DFT results

According to r2SCAN ΔSCF on r2SCAN+rVV10 geometries, a surface Ru atom (bonded to 6 Al and 4 Ru, and to C of the adsorbate; 0.1 Å above the adsorbate-free surface's top heavy atom) beside intact adsorbed Mo(CO)6 on bare RuAl (110) substrate (adsorbate coverage of 1.00 per nm²) (remark: its lab check passed, but had no case like this; its calibration, in a metal, may not carry over; at best metastable, as a reacted form is lower) has a core-level Ru 3d5/2 binding energy (from the Fermi level, calibrated to one measured line) of 279.20 eV.
At the r2SCAN ΔSCF on r2SCAN+rVV10 geometries level, a surface Ru atom (bonded to 2 H and 9 Ru; 0.1 Å below the adsorbate-free surface's top heavy atom) beside intact adsorbed NH2 on H_fcc/Ru(0001) at θ_H = 1 (adsorbate coverage of 0.99 per nm²) (remark: at best metastable, as a reacted form is lower; a bond of the surface opens) shows a core-level Ru 3d5/2 binding energy (from the Fermi level, calibrated to one measured line) of 279.66 eV, a core-level Ru 3d5/2 binding-energy shift (relative to the substrate's own line) of -0.34 eV, an initial-state part of the Ru 3d5/2 shift (relative to the substrate's own line) of -0.27 eV and a final-state (screening) part of the Ru 3d5/2 shift (relative to the substrate's own line) of -0.07 eV.